[r²SCAN] MoYN₃ (Ama2, no. 40), at T = 300 K: median group velocity of heat-carrying phonons along the direction of highest thermal conductivity = 3.1 km s⁻¹, τ_median of heat carriers along the axis of largest κ = 6.0 ps
[r²SCAN] PdSe2 (Pa-3): phonon energy at which the cumulative resistivity at 77 K reaches 50% of its total = 11 meV
[r²SCAN] Nb3Ga2 (P4/mbm): maximum phonon energy = 39 meV
[r²SCAN+rVV10] SnPt₂S₆ (C2/m, no. 12), at T = 600 K: phonon thermal conductivity = 15 W/(m K), isotopically pure lattice thermal conductivity = 16 W/(m K), lattice contribution to the thermal conductivity with 100 nm grains = 8.8 W/(m K), phononic thermal diffusivity = 8.0 mm²/s, constant-volume heat capacity = 1.94 MJ/(m³ K), mode-heat-capacity-weighted average anharmonic linewidth as a percentage of frequency = 1.3
[r²SCAN] AlAu (Pnma, no. 62): relative change in cell parameter a (%) for a relative volume change of 1% = 0.22, Δb/b (%) per 1% ΔV/V = 0.63, relative change in cell parameter c (%) for a relative volume change of 1% = 0.15
[r²SCAN] Zn4Ta2O9 (P-3c1): average self-force constant of Zn = 133 N/m, average self-force constant of Ta = 562 N/m, average self-force constant of O = 216 N/m
[r²SCAN+rVV10 and r²SCAN] Pb₄O₈SH₂ (P1̄, no. 2): Fröhlich polaron constant α of conduction electrons = 3.63, polaronic binding energy of a conduction electron = 137 meV, m*_pol (electron) = 2.1 m0, Fröhlich polaron coupling constant for holes = 6.83, average LO phonon energy = 36 meV
[r²SCAN+U] BaMnP₂O₈ (C2/m, no. 12), at T = 300 K: 50% thermal conductivity accumulation frequency = 94 cm-1, 90% thermal conductivity accumulation frequency = 379 cm-1
[r²SCAN+rVV10] Li₂C₅O₅·2H₂O (C2/c, no. 15) (remark: without LO-TO splitting): highest optical phonon frequency at Γ = 3554 cm-1
[r²SCAN] anhydrite (calcium sulfate): fixed-lattice dE_VBM/dT at 300 K = 0.63 meV/K, shift of the valence band top due to zero-point vibrations in a fixed cell = 428 meV, valence band edge shift at 300 K (fixed lattice) = 534 meV
[HSE] NdOBr (P4/nmm), electrons: Seebeck coefficient at 900 K and a carrier concentration of 1e+18 cm⁻³ = -787 μV/K, Seebeck coefficient at 900 K and a carrier concentration of 1e+19 cm⁻³ = -589 μV/K, Seebeck coefficient at 900 K and a carrier concentration of 1e+20 cm⁻³ = -395 μV/K, Seebeck coefficient at 900 K and a carrier concentration of 1e+21 cm⁻³ = -215 μV/K
[r²SCAN] SnSrTeO₆ (P312, no. 149), at T = 600 K: κ_L ∥ a (within one 100 nm grain) = 3.8 W/(m K), b-axis lattice thermal conductivity of a single 100 nm grain = 3.8 W/(m K), intragrain lattice thermal conductivity along c for a grain size of 100 nm = 1.8 W/(m K)
[r²SCAN] ZnBeSe2 (Pmn21): √⟨u_a²⟩ of Zn at 298 K = 0.104 Å, rms displacement of Zn along the b axis at 298 K = 0.098 Å, √⟨u_c²⟩ of Zn at 298 K = 0.104 Å, √⟨u_a²⟩ of Be at 298 K = 0.101 Å, rms displacement of Be along the b axis at 298 K = 0.098 Å, √⟨u_c²⟩ of Be at 298 K = 0.098 Å
[r²SCAN with spin–orbit coupling] Mg3Se2S (Cc), holes: peak thermoelectric power factor per relaxation time at 300 K = 13 ×10¹⁰ W/(m K² s), peak thermoelectric power factor per relaxation time at 600 K = 25 ×10¹⁰ W/(m K² s), peak thermoelectric power factor per relaxation time at 900 K = 32 ×10¹⁰ W/(m K² s)
[r²SCAN+rVV10] Rb2PdI2Br4 (I4/mmm): √⟨u²⟩ per Cartesian component for Rb at 298 K = 0.222 Å, √⟨u²⟩ per Cartesian component for Pd at 298 K = 0.140 Å, √⟨u²⟩ per Cartesian component for I at 298 K = 0.170 Å, √⟨u²⟩ per Cartesian component for Br at 298 K = 0.184 Å
[r²SCAN] Pt₃Ta (Pmmn, no. 59), Ta 4f core-level photoemission, reference: tantalum, in space group 229: binding energy with respect to E_F = 23.67 eV, core-electron binding energy shift (ΔCEBE) = 2.07 eV, initial-state shift = 2.02 eV, BE shift due to core-hole screening = 0.04 eV
[r²SCAN+rVV10] SnGa₂MgAs₄ (I4̄2m, no. 121), at T = 600 K: median free path ℓ of the phonons that carry heat = 110 nm, median speed of heat-carrying phonons = 2.3 km s⁻¹, median phonon lifetime (heat-carrying modes) = 44 ps
[r²SCAN] SrCuCr2O8 (P-1): average frequency weighted by the Sr partial VDOS = 84 cm-1, average frequency weighted by the Cu partial VDOS = 192 cm-1, average frequency weighted by the Cr partial VDOS = 446 cm-1, average frequency weighted by the O partial VDOS = 441 cm-1
[r²SCAN] SmAsO4 (I41/amd), at 300 K: frequency at 50% cumulative lattice thermal conductivity for 100 nm grains = 82 cm-1, frequency at 90% cumulative lattice thermal conductivity for 100 nm grains = 220 cm-1
[r²SCAN] scandium monogermanide (ScGe) (Cmcm, no. 63): √⟨u_a²⟩ of Sc at 298 K = 0.075 Å, rms displacement of Sc along the b axis at 298 K = 0.074 Å, √⟨u_c²⟩ of Sc at 298 K = 0.078 Å, √⟨u_a²⟩ of Ge at 298 K = 0.075 Å, rms displacement of Ge along the b axis at 298 K = 0.079 Å, √⟨u_c²⟩ of Ge at 298 K = 0.074 Å
[r²SCAN] GaNi₂Sc₃ (P4/mmm, no. 123): resistivity ρ at 300 K = 23.0 μΩ cm
[r²SCAN with spin–orbit coupling] scandium fluoride (ScF₃) (R3̄c, no. 167), p-type carriers (remark: The holes are so heavy that they may hop rather than move in bands, which the calculation assumes): peak thermoelectric power factor per relaxation time at 300 K = 32 ×10¹⁰ W/(m K² s), peak thermoelectric power factor per relaxation time at 600 K = 43 ×10¹⁰ W/(m K² s), peak thermoelectric power factor per relaxation time at 900 K = 47 ×10¹⁰ W/(m K² s)
[r²SCAN] NbCu₃SeS₃ (R3m, no. 160): theoretical bandgap energy = 1.73 eV
[HSE] LaY3O6 (C2): high-frequency dielectric constant = 3.57, refractive index = 1.89, Δn = 0.004, sub-gap reflectivity R = 0.095, optical polarizability = 17.4 Å³ per formula unit
[r²SCAN] ScZr3F15 (R-3c): highest polar LO phonon frequency = 651 cm-1
[HSE06 with spin–orbit coupling] tricalcium uranate (Ca₃UO₆) (R3̄, no. 148), electron transport (remark: The electrons are so heavy that they may hop rather than move in bands, which the calculation assumes): Seebeck coefficient at 600 K and a carrier concentration of 1e+18 cm⁻³ = -808 μV/K, Seebeck coefficient at 600 K and a carrier concentration of 1e+19 cm⁻³ = -609 μV/K, Seebeck coefficient at 600 K and a carrier concentration of 1e+20 cm⁻³ = -410 μV/K, Seebeck coefficient at 600 K and a carrier concentration of 1e+21 cm⁻³ = -206 μV/K
[r²SCAN] sodium germanate (Na₂GeO₃) (Cmc2₁, no. 36), at T = 300 K: median free path ℓ of the phonons that carry heat = 24 nm, median speed of heat-carrying phonons = 2.9 km s⁻¹, median phonon lifetime (heat-carrying modes) = 8.0 ps
[r²SCAN+rVV10] CuLaTe₂ (P2/m, no. 10), at T = 300 K: phonon thermal conductivity along the a axis = 1.8 W/(m K), lattice thermal conductivity κ_l in the b direction = 3.4 W/(m K), κ_L along c = 2.2 W/(m K)
[HSE06 with spin–orbit coupling] NaAsS₂ (P2₁/c, no. 14), electron transport: Seebeck coefficient at 300 K and a carrier concentration of 1e+18 cm⁻³ = -463 μV/K, Seebeck coefficient at 300 K and a carrier concentration of 1e+19 cm⁻³ = -269 μV/K, Seebeck coefficient at 300 K and a carrier concentration of 1e+20 cm⁻³ = -109 μV/K, Seebeck coefficient at 300 K and a carrier concentration of 1e+21 cm⁻³ = -28 μV/K
[r²SCAN+U] WMnSr₂O₆ (C2/m, no. 12) (remark: has imaginary modes): most negative vibrational frequency of the lattice = -63 cm-1, high-frequency edge of the phonon DOS = 823 cm-1
[r²SCAN] Mg₇Ba₆F₂₆ (Immm, no. 71), at T = 300 K: median free path ℓ of the phonons that carry heat = 1.3 nm, median speed of heat-carrying phonons = 1.7 km s⁻¹, median phonon lifetime (heat-carrying modes) = 0.94 ps
[r²SCAN] CoVAs (Pnma, no. 62), at T = 600 K: phonon thermal conductivity along the a axis = 6.9 W/(m K), lattice thermal conductivity κ_l in the b direction = 7.5 W/(m K), κ_L along c = 7.7 W/(m K)